Crystal; Symmetry; Method; N(EF) [per eV per atom]
Ag2Au3Ga; C2/c; r2SCAN; 0.28
YPt2Ga; P63/mmc; r2SCAN; 0.49
La4AgGa; P4/mcc; r2SCAN; 1.12
Ni2PdNpO8; Cmmm; r2SCAN+U; 0.16
MoCrNiIr; Pmmm; r2SCAN; 0.50
BaPtGeSi2; I4mm; r2SCAN; 0.32
Hf3Mo2Pd; Cmmm; r2SCAN; 1.01
SrLaMn2O6; I-42m; r2SCAN+U; 0.11
SrSn; Cmcm; r2SCAN; 0.38
V5Mo6Al; Cmmm; r2SCAN; 0.81
Y3Mg3RhIr2; P-62m; r2SCAN; 0.49
Y4Rh7Si6; Im-3m; r2SCAN; 0.51
Pd5TlAs; P4/mmm; r2SCAN; 0.15
HfTiCAs; P63mc; r2SCAN; 0.62
BaAg3Zn2; Cmcm; r2SCAN; 0.42
V2CrMn; F-43m; r2SCAN; 0.73
NbPd3Se4; P-43m; r2SCAN+rVV10; 1.22
Sc3Pt2Sn3; P-62m; r2SCAN; 0.44
YRh2Pd3; Cmmm; r2SCAN; 0.81
ZrNiAs; Pnma; r2SCAN; 0.45
Ca2Pd2Pt4P; I4/mmm; r2SCAN; 0.48
Rh2VIn; P4/mmm; r2SCAN; 0.50
In2GaTe4; I-42m; r2SCAN+rVV10; 0.34
MnPd7Sb2; I4/mmm; r2SCAN; 0.32
Sr2Ir7In12; P-6; r2SCAN; 0.51
Ca2Ag2Ga; Immm; r2SCAN; 0.40
Ca2Cu3Si2; C2/m; r2SCAN; 0.40
Sc2TiRu5Si2; P4/mbm; r2SCAN; 0.73
YRuAl; Pbcm; r2SCAN; 0.64
LuCrB4; Pbam; r2SCAN; 0.034
V2Mo; I4/mmm; r2SCAN; 1.21
TiMoCo6; Pmm2; r2SCAN; 0.80